## NbWAlC [P$\bar{3}$m1, trigonal], neutral vacant carbon site (next to 6 W), 32-atom cell, from the pure elements
MS1 results
remark: doubtful: it includes the strain energy of another functional's geometry
energy of formation: -0.81 eV